Simulation summary

When an O atom (bonded to 2 Ga and 1 Zn at 1.84 to 1.97 Å) in low-density a-InGaZnO$_4$ model with ρ = 5.24 g·cm⁻³ (defect-free, quenched sample 2) is calculated with r²SCAN with semicore states (remark: such values missed their lab check; a learned potential made the glass), the ¹⁷O C_Q is 4.45 MHz.

When an O atom (bonded to 2 In and 1 Ga; 3.98 Å from the defect) at interstitial H (charge -1; as a hydroxyl; nearest metals Zn at 2.3 Å, Ga at 2.4 Å, Zn at 2.7 Å, In at 2.8 Å and Ga at 2.8 Å) in amorphous In-Ga-Zn oxide (In:Ga:Zn = 3:1:2) is calculated with HSE06 on r²SCAN geometries (remark: such values missed their lab check; a learned potential made the glass; it may ionize in a larger cell; metals trap two of the electrons, and in HSE06 such forms are almost never as stable as charge +1; includes a lasting rearrangement of the glass), the ¹⁷O C_Q is 5.91 MHz.

We ran r²SCAN on an O atom (bonded to 3 In and 1 Zn at 1.93 to 2.49 Å) in amorphous mixed oxide of indium, gallium and zinc in the atomic proportions 4:1:1 (defect-free, quenched sample 4) (remark: such values missed their lab check; a learned potential made the glass) and found that its ¹⁷O C_Q is 1.50 MHz and its quadrupole asymmetry parameter η is 0.51.

When an O atom (bonded to 4 Zn; 3.21 Å from the defect) at interstitial H (charge +1; as a hydroxyl; nearest metals Zn at 2.2 Å, Zn at 2.4 Å, Zn at 2.4 Å, Ga at 2.6 Å and Zn at 2.8 Å) in amorphous mixed oxide of indium, gallium and zinc in the atomic proportions 1:3:6 is calculated with r²SCAN (remark: such values missed their lab check; a learned potential made the glass; includes a lasting rearrangement of the glass; the sign means little, as η is near 1), the ¹⁷O C_Q is 2.20 MHz and the quadrupole asymmetry parameter η is 0.94.